AsPSe4 in C2/c by r2SCAN+rVV10 -> energy offset between the first and second valence bands 0.34 eV
AuMgKTe2 in No. 67 by r2SCAN+rVV10 -> energy offset between the first and second valence bands 0.00 eV
InAt in No. 63 by r2SCAN+rVV10 -> energy offset between the first and second valence bands 0.53 eV
TlNa3O2 in No. 62 by r2SCAN -> energy offset between the first and second valence bands 0.00 eV
C8H12N2O2 in P21/c by r2SCAN+rVV10 -> energy offset between the first and second valence bands 0.00 eV
ZrBaSi2O7 in No. 14 by r2SCAN -> energy offset between the first and second valence bands 0.00 eV
NaLiCeCl6 in P-31c by r2SCAN+rVV10 -> energy offset between the first and second valence bands 0.00 eV
C14H12Br2O2 in No. 15 by r2SCAN+rVV10 -> energy offset between the first and second valence bands 0.00 eV
TaOI2Cl in No. 12 by r2SCAN+rVV10 -> energy offset between the first and second valence bands 0.26 eV
BiSr4AsI2 in No. 10 by r2SCAN+rVV10 -> energy offset between the first and second valence bands 0.20 eV
BiAg2SbSe4 in No. 74 by r2SCAN -> energy offset between the first and second valence bands 0.00 eV
LiKSiP2 in No. 12 by r2SCAN -> energy offset between the first and second valence bands 0.51 eV